Cu2Zn6Al [C2/m] by DFT-r2SCAN → width of the photon-energy range with hyperbolic dispersion 0.00 eV, average imaginary part of the interband relative permittivity (800–2500 nm) 32
TaNi15Ge4 [P4/mmm] by DFT-r2SCAN → width of the photon-energy range with hyperbolic dispersion 0.00 eV, average imaginary part of the interband relative permittivity (800–2500 nm) 54